DFT results

## B2 WMo
SevenNet-l3i5 (machine-learned potential) results
relative total energy (Ama2 phase taken as zero): 6.58 meV atom⁻¹